PET-MAD-S 1.6 (machine-learned potential) run on PtAg5Y2P2 (Fmm2, No. 42) finished: mean atomic volume = 19.4 A^3/atom
HSE06 hybrid DFT run on Sn2Sc6N (Fm-3m, No. 225) finished: lowest ω_opt(Γ) (< 0 if imaginary) = 107.1 cm⁻¹